Computed values

Al₈CoZr₂ [P4/mmm, tetragonal] | r²SCAN | resistivity from phonons at 300 K (in the basal plane) 11.33 μΩ cm | resistivity from phonons at 300 K (along c) 33.22 μΩ cm | electron-phonon coupling constant λ 0.277 | electrons' mean free path at 300 K 13.79 nm
TiSSe [Pmn21], on the lattice of SnSSe | HSE06+D3(BJ) | theoretical smallest direct gap 1.182 eV